{"compound": "amorphous InGaZnO_x (In/Ga/Zn molar ratio 1/2/1)", "system": "Ga atom (bonded to 4 O at 1.82 to 1.88 Å), defect-free, quenched sample 2", "method": "r²SCAN", "remark": "such values missed their lab check; a learned potential made the glass", "⁷¹Ga quadrupolar coupling constant C_Q [MHz]": 10.7, "asymmetry parameter η of the electric field gradient tensor": 0.57}
{"compound": "non-crystalline InGaZnO4 formed by cooling at 3 kelvin per picosecond", "system": "Ga atom (bonded to 4 O; 3.28 Å from the defect) at interstitial H (charge -1; as H on metal; nearest metals Ga at 1.6 Å, Zn at 2.0 Å, Zn at 2.4 Å, Ga at 3.1 Å and Zn at 3.1 Å)", "method": "LAK on r2SCAN geometries", "remark": "such values missed their lab check; a learned potential made the glass; usually not the lowest form at this charge; the sign means little, as η is near 1", "⁷¹Ga quadrupolar coupling constant C_Q [MHz]": -24.1}
{"compound": "amorphous HfO2 slab with an areal density of 6.7 OH per nm²", "system": "etch step *Hf + *OH + HCl(g) + H2O(g) → *Hf-Cl + H2O(g) + H2O(g) (HCl turning OH into H2O, with H2O as the proton's relay), 1.19 nm² cell", "method": "rev-vdW-DF2//r2SCAN+rVV10", "remark": "not checked against measurements; no saddle was found; one patch of a glass that a learned potential made; the barrier from the intact adsorbed state is unknown", "overall barrier including desorption (largest rise from any state to a later one) [eV]": 1.12}
{"compound": "reaction Ru(C2H5)Cp(CO)2* → RuCp(CO)2* + C2H5* on Ru(10-15)", "method": "r2SCAN+rVV10//rev-vdW-DF2", "remark": "this method puts whole depositions too far uphill", "energy change of the surface reaction, each species adsorbed on its own [eV]": -1.86}
{"compound": "N2O on clean Si(100)-p(2×2) with buckled dimers", "system": "coverage 0.85 per nm², intact", "method": "r2SCAN+rVV10", "remark": "at best metastable, as a reacted form is lower in r2SCAN+rVV10", "substrate deformation energy E_def,sub [eV]": 0.27, "E_def(adsorbate) [eV]": 3.03, "interaction energy between the distorted adsorbate and distorted surface [eV]": -4.39, "non-local van der Waals contribution to the adsorption energy [eV]": -0.13, "zero-point energy change upon adsorption (ΔZPE) [eV]": 0.02, "highest harmonic vibrational frequency of the adsorbate [cm-1]": 1494}
{"compound": "quartz-type germanium oxide", "system": "missing Ge atom, charge -1, spin 1/2, about C1 symmetry, nucleus: O with 2 Ge at 1.74 to 1.75 Å, 2.87 Å from the atom with the most spin", "method": "HSE", "remark": "this charge is never the stable one", "spin-up minus spin-down p occupation in the atom's PAW sphere [electrons]": 0.013}
{"compound": "gaseous CFClI", "system": "name: chlorofluoroiodomethyl radical", "method": "binary-encounter-Bethe (BEB) theory on Hartree-Fock orbitals with an ωB97M-V threshold", "remark": "not checked against measurements", "total ionization cross section at an incident electron energy of 70 eV [Å²]": 10.2, "total ionization cross section at an incident electron energy of 100 eV [Å²]": 9.81, "total ionization cross section at an incident electron energy of 200 eV [Å²]": 7.73, "total ionization cross section at an incident electron energy of 500 eV [Å²]": 4.53, "total ionization cross section at an incident electron energy of 1000 eV [Å²]": 2.74}
{"compound": "gaseous SiF(SH)", "system": "name: fluoro(sulfanyl)silicon", "method": "ωB97M-V//ωB97X-D3(BJ)", "remark": "not checked against measurements", "vertical ionization energy [eV]": 9.67, "adiabatic ionisation potential (AIP) [eV]": 9.42, "E(neutral) − E(anion) with both at the neutral equilibrium geometry [eV]": 0.18, "EA_ad [eV]": 0.50, "vertical detachment energy (VDE) of the anion [eV]": 1.00}
{"compound": "amorphous-phase Ga2O3", "system": "O atom (bonded to 3 Ga; 3.79 Å from the defect) at interstitial H (charge +1; as a hydroxyl; nearest metals Ga at 2.4 Å, Ga at 2.5 Å, Ga at 2.7 Å, Ga at 3.1 Å and Ga at 3.3 Å)", "method": "r²SCAN", "remark": "not checked against measurements; a learned potential made the glass; includes a lasting rearrangement of the glass; without the cell's charged background, about 0.2 eV higher per unit of positive charge; with the core hole its sign may differ", "O 1s binding energy shift in the initial-state approximation, relative to the O mean in the pristine film [eV]": -0.62, "initial-state oxygen 1s core-electron binding energy minus that of the same atom without the defect [eV]": 0.01}
{"compound": "amorphous InGaZnO_x (In/Ga/Zn molar ratio 1/1/2)", "system": "Ga atom (bonded to 4 O; 2.91 Å from the defect) at an O vacancy holding two H (charge 0; as two H on metals; the missing O was bonded to 3 In and 1 Zn; nearest metals In at 2.1 Å, Zn at 2.3 Å, In at 2.5 Å, In at 2.6 Å and Zn at 3.4 Å)", "method": "r²SCAN", "remark": "not checked against measurements; a learned potential made the glass; includes a lasting rearrangement of the glass; with the core hole its sign may differ", "Ga 1s binding energy shift in the initial-state approximation, relative to the Ga mean in the pristine film [eV]": 0.30, "initial-state gallium 1s core-electron binding energy minus that of the same atom without the defect [eV]": -0.04}
{"compound": "polar o-ZrO2 co-doped on the cation sublattice with Y (3.12%) and Nb (3.12%)", "system": "stress-free, one quasi-random Zr30YNbO64 cell, single domain, axis 1 the long one and 3 along the polarization as counted from fluorite", "method": "HSE", "remark": "not checked against measurements", "e33 piezoelectric coefficient [C/m²]": -1.47, "e31 piezoelectric coefficient [C/m²]": -2.25, "e32 piezoelectric coefficient [C/m²]": -1.86, "e15 piezoelectric coefficient [C/m²]": -0.35, "e24 piezoelectric coefficient [C/m²]": 0.67}
{"compound": "densified amorphous SiO2", "system": "one NO molecule, at one cell's bottleneck, in a ring of 8 Si and 8 O atoms, centred 1.68 Å from the nearest atom of the undisturbed glass, closest contact N to O 2.36 Å", "method": "r2SCAN on r2SCAN+rVV10 geometries", "remark": "not checked against measurements; the glass is a bond-switching model; the search can miss sites where the gas takes an electron or reacts; a lower path may be missing", "energy barrier for permeation from the gas phase to the highest saddle point on the most favourable path through the glass [eV]": 1.60, "diffusion barrier (highest point on the lowest-barrier path through the glass, relative to the lowest-energy site) [eV]": 1.65}
{"compound": "amorphous Al2O3 with 7.2 OH per 100 Å² of surface", "system": "reaction O-H* + Mo(MeCp)(CO)2(NO) → O-Mo(CO)2(NO)* + MeCpH (Mo(MeCp)(CO)2(NO) = dicarbonyl(methylcyclopentadienyl)(nitrosyl)molybdenum) at a full inhibitor layer of acetic acid (bound by AcOH + OH* → C2H3O2* + H2O; 5.4 per nm²), 1.11 nm² cell, gas at 10 Pa", "method": "transition-state theory on optB88-vdW//r2SCAN+rVV10", "remark": "not checked against measurements; one patch of a glass that a learned potential made; the reference layer relaxed to a lower form; the slab has a lower form; with estimated vibrations", "log10(r_net / s⁻¹) per site at 150 °C, competing reactions neglected": -27.7, "log10(r_net / s⁻¹) per site at 250 °C, competing reactions neglected": -22.9, "log10(r_net / s⁻¹) per site at 350 °C, competing reactions neglected": -19.5}
{"compound": "gaseous ZnMe(NEt2)", "system": "name: (diethylamido)(methyl)zinc", "method": "PBE0-D3(BJ)//ωB97X-D3(BJ)", "remark": "not checked against measurements", "vertical ionization energy [eV]": 7.24, "adiabatic ionisation potential (AIP) [eV]": 7.03}
{"compound": "gaseous PHEt⁻", "system": "singlet, anion of: ethylhydridophosphorus", "method": "ωB97X-D3(BJ)", "P partial atomic charge (Hirshfeld) [e]": -0.59, "charge from Hirshfeld population analysis on the lone H bound to the central P [e]": -0.09, "Hirshfeld fragment charge of C2H5 [e]": -0.32}
{"compound": "gaseous Ga(SiMe3)Cl2", "system": "name: dichloro(trimethylsilyl)gallium", "method": "ωB97X-D3(BJ)", "zero-point energy correction [eV]": 3.127}